{"formula": "Hf₅Hg₂B₈", "sg": "P3̄m1, trigonal", "xc": "DFT-r2SCAN", "cell volume per atom [Å3/atom]": 12.1}
{"formula": "Cs₃TiMo₂(SO₄)₆", "sg": "P1̄, triclinic", "xc": "r2SCAN+U", "bulk modulus [GPa]": 27}
{"formula": "La₃RuPt₂In₃", "sg": "P6̄2m, hexagonal", "xc": "DFT (LDA)", "cell volume per atom [Å3/atom]": 22.4}
{"formula": "Mg₂CdSb₂", "sg": "Ibca, orthorhombic", "case": "start: HSE06", "xc": "G0W0@HSE06", "lowest direct HSE06+G0W0 bandgap [eV]": 1.48, "minimum direct gap minus fundamental gap (G0W0 on HSE06) [eV]": 0.24}
{"formula": "NaMg₂AlTe₄", "sg": "I4̄2m, tetragonal", "xc": "DFT-HSE06", "calculated band gap [eV]": 3.11}
{"formula": "BaHfSbP", "sg": "P4/nmm", "xc": "r2SCAN+rVV10", "ΔEf [eV atom⁻¹]": -1.16}
{"formula": "beta-Ga₂Se₃", "xc": "DFT-r2SCAN", "ΔEf [eV atom⁻¹]": -0.70, "lab value": "Ga2Se3 (phase not stated): formation enthalpy -406 kJ/mol (298 K, emf cell)"}
{"formula": "NiMn₂TiO₆", "sg": "R3̄, rhombohedral", "xc": "r2SCAN+U", "calculated density [g/cm³]": 5.10, "energy above the convex hull of competing phases [meV per atom]": 25}
{"formula": "Bi₄Cu₈O₄S₇", "sg": "P2/m, monoclinic", "xc": "r2SCAN+rVV10", "calculated density [g/cm³]": 7.37, "energy above the convex hull of competing phases [meV per atom]": 49, "cohesive energy [eV atom⁻¹]": 3.91, "density of states at the Fermi energy [per eV per atom]": 0.16}
{"formula": "Ba3SnSeS3", "sg": "R3m", "case": "(11-23) surface", "xc": "DFT-r2SCAN", "remark": "may be polar", "E_surf [J m-2]": 0.50}
{"formula": "HfZrTiSi4SbSe", "sg": "Amm2", "case": "(001) surface", "xc": "DFT-r2SCAN", "remark": "on the second side of (001), next to Se and Zr", "DFT-r2SCAN reaction barrier for H₂ dissociation starting from the free molecule and clean surface [eV]": 2.06, "r2SCAN saddle-point energy for H₂ dissociation [eV]": 2.06, "r2SCAN dissociative adsorption energy of H₂ (adjacent fragments) [eV]": 1.78}
{"formula": "Ni₅O₈", "sg": "R3̄m, rhombohedral", "xc": "r2SCAN+U+rVV10", "ΔEf [eV atom⁻¹]": -0.88}